{"compound": "ruthenium(0001) carrying a quarter monolayer of oxygen in hcp hollows, (2×2)", "system": "band of the in-plane vibration of H bonded to three Ru (the lower in wavenumber of 2 such; 2 modes per cell) at the reacting site after the step H2 → H* + H* (H2 dissociates at a bond to H), simulation cell of 1.0 nm²", "method": "r²SCAN+rVV10", "remark": "not checked against measurements; the product may have lower forms", "IIR per cell (E ⊥ surface) [km/mol]": 0.8}